{"compound": "α-cristobalite SiO2(101) with 4.9 single silanols per nm²", "system": "band of the antisymmetric Si-O stretch of O bonded to C and Si (mixed with the O-C stretch of CH3 bonded to O; one mode per cell) at the reacting site after the step O-H* + SiPh(OMe)3 → O-SiPh(OMe)2* + MeOH, 1.6 nm² cell", "method": "r²SCAN+rVV10", "remark": "the product may have lower forms", "average bond length for the stretching mode [Å]": 1.639, "Cartesian force constant of the bonded pair projected onto the bond axis [eV/Å²]": 23.8, "fraction of the band's vibrational character from the assigned motion [%]": 59}